Computed values

* SrCaRu (C2/m): r2SCAN+rVV10 elastic stiffness constant C11 42.4 GPa, elastic stiffness constant C12 17.7 GPa, elastic stiffness constant C13 14.5 GPa, elastic stiffness constant C22 75.5 GPa, elastic stiffness constant C23 20.8 GPa, elastic stiffness constant C33 34.8 GPa
* La2Ni3RhSi4 (P-4m2): r²SCAN total magnetic moment per atom 0.00 μB per atom
* RhPd3B2 (C2/m): r²SCAN volume per atom 12.5 Å3/atom
* Zr4C2BiS (P-6m2): r²SCAN volume per atom 17.1 Å3/atom